| formula | system | theory | remark | segregation energy from the film's middle (negative if favorable) [eV per Si] |
|---|---|---|---|---|
| freestanding (110)-oriented rutile TiO₂ (P42/mnm) film 6 cation layers thick | 2×1 lateral cell (38 Å²), no adsorbates, 1 substitutional Si at Ti sites, dopants in the subsurface cation layer | LDA on r2SCAN+rVV10 geometries | the same calculation in r2SCAN+rVV10 missed its lab check | -0.077 |